Computed values

With DFT-PBE, we obtain for rhombohedral Al3CdGaMgO8 (R3m, no. 160) (remark: doubtful: it includes the strain energy of another functional's geometry) a formation enthalpy of -2.57 eV per atom. With DFT-PBEsol, we obtain for GaAl7N8 (Pmm2) (+0.5% uniaxial strain along [001]) an E_strained − E_unstrained of 0.136 meV/atom and a uniaxial stress (+ tensile, − compressive) of 0.877 GPa. With SevenNet-l3i5 (machine-learned potential), we obtain for orthorhombic ReW2 (Fmmm, no. 69) (+2% (001) biaxial strain, out-of-plane dimension fixed) an E_strained − E_unstrained of 27.51 meV/atom and a mean in-plane stress σ_∥ (positive = tensile) of 13.12 GPa. With DFT-PBEsol, we obtain for monoclinic GePdPtSi (Pm, no. 6) a minimum first-shell distance around Pd of 2.436 Å and a largest Pd–ligand distance in the first coordination shell of 3.035 Å.